Calculated properties

1. Cd5Se4Te (space group I-4), (100) surface, 14.6 Å film: HSE03 EA 4.6 eV
2. GaAl2As3(10-10) slab (space group P6_3mc), film 6.9 angstroms in thickness: PBEsol+D3(BJ) EA 3.8 eV
3. PdTl2Cl6 (space group Fm-3m), (110) surface, 13.7 Å film: optB88-vdW EA 6.5 eV
4. LaFI2, yttrium incorporated on the lanthanum sublattice (Y_La) in a sheet, 1 out of 9: GGA-PBEsol EA 3.8 eV
5. MgCdZn3Te5(11-20) slab (space group R3m), film 8.8 angstroms in thickness: r²SCAN EA 3.3 eV
6. Sr2OsH6 (space group Fm-3m), (110) surface, 8.0 Å film: GGA-PBEsol EA 2.2 eV
7. Li2PbGeS3Se (space group Cm), (010) surface, 9.2 Å film: HSE03 EA 2.9 eV
8. BaAl2Te4 (space group P4/nbm), (100) surface, 4.2 Å film: LDA EA 3.5 eV
9. Ga3P2As(010) slab (space group Cc), film 17.5 angstroms in thickness: LDA EA 4.4 eV
10. Cs3AgF4(100) slab (space group Immm), film 4.0 angstroms in thickness: GGA-PBEsol EA 0.9 eV
11. PbS (space group P63/mmc), (11-20) surface, 8.1 Å film: LDA EA 3.7 eV; vs expt.: PbS (Fm-3m): electron affinity 4.6 eV (300 K)
12. Ba2SeTe(11-20) slab (space group R-3m), film 9.5 angstroms in thickness: GGA-PBEsol EA 2.4 eV
13. Cs2PdH4(100) slab (space group P4_2/mnm), film 12.2 angstroms in thickness: r²SCAN EA 1.1 eV
14. SrTeF6(100) slab (space group C2/m), film 4.5 angstroms in thickness: r²SCAN EA 2.5 eV
15. HfSnPtSe6, sheet: HSE EA 4.7 eV
16. InSe3 (space group P1), atomically thin sheet, 2-layer stack: mTASK (remark: doubtful) EA 3.3 eV